[HfCl4(OH)2]²⁻(aq), octahedral, spin multiplicity 1 | B3LYP-D4/C-PCM with 12 explicit outer waters | mean bond length from Hf to Cl: 2.580 Å | mean bond length from Hf to hydroxide: 1.991 Å | number of hydrogen bonds donated to the outer waters: 2 | number of hydrogen bonds accepted from the outer waters: 9